Within GGA-PBE, lead on the indium site (Pb<sub>In</sub>) in zinc-blende indium(III) antimonide (1/16 substitution) is found to have an a-axis lattice constant of 6.667 angstrom, a ⟨d⟩ from the doped site to its 4 NNs of 2.982 angstrom and an atomic volume change ΔΩ/Ω<sub>0</sub> of 1.253 %.
N<sub>5</sub>Sc<sub>4</sub>Y (C2/m, No. 12) was studied in GGA-PBEsol, where its a-axis lattice constant equals 10.68 angstrom, its lattice constant b equals 3.220 angstrom, its lattice parameter c equals 7.900 angstrom, its density equals 4.757 g/cm^3, its avg. NN distance r<sub>NN</sub> equals 2.221 angstrom and its conventional-cell β equals 119.5 deg.